Simulation summary

At the HSE06 level, Co substituting for Cu (next to 4 Cu, 2 Ge and 6 Zn) in Cu6Zn5Ge [P2/m] (1 in 12) (remark: doubtful: the cells may differ in a second way, such as a distortion that only some of them made, so their differences needn't come from the stated change) shows an electronic DOS in a window of about ±0.4 eV centered on the Fermi energy of 0.222 states/eV per atom.

According to PBEsol, ordered Ga0.5Al0.5BN2 [P3m1, no. 156] has an elastic stiffness coefficient c13 of 99.35 GPa, an elastic stiffness coefficient c33 of 698.4 GPa, an elastic stiffness coefficient c44 of 111.0 GPa, a Voigt-Reuss-Hill Poisson ratio ν_VRH of 0.264 and a Vickers hardness predicted by an empirical model of 21.33 GPa.

According to optB88-vdW, LiO8 [P-1, no. 2] has an electronic DOS in a window of about ±0.4 eV centered on the Fermi energy of 0.312 states/eV per atom.

According to DD-r2SCANH, sulfur substituting for selenium (site 1 of 4) in Zn3In2Se6 [R3, no. 146] (on 1 of 18 sublattice sites) has a calculated max. energy gap near EF of 2.105 eV and a calculated E_gap (HOMO-LUMO) of 2.105 eV.

At the r2SCAN level, lutetium substituting for niobium in Cu3Nb2O8 [P-1, no. 2] (on 1 of 4 sublattice sites) (remark: not the ground state) shows an a of 5.333 Å, a lattice constant b of 5.432 Å, a cell parameter along the c axis of 6.004 Å, a mean distance between the dopant and its 6 nearest neighbours of 2.214 Å and a ΔV_atom/V_atom of 1.664 %.

At the MS-PBEl level, a neutral indium antisite on the scandium site in Sc2IrInO8 [Cmmm, no. 65] (24-atom simulation cell) shows an electronic DOS in a window of about ±0.4 eV centered on the Fermi energy of 0.434 states/eV per atom.

At the PBEsol level, Mg12Sc [I4/mmm] shows an E_f of 0.1 eV atom⁻¹.

According to HSEsol+SOC, the (11-20) surface of Y2LuScO6 [P-6m2, no. 187] (3.6 Å thick) has a valence band maximum below the vacuum level of 6.3 eV.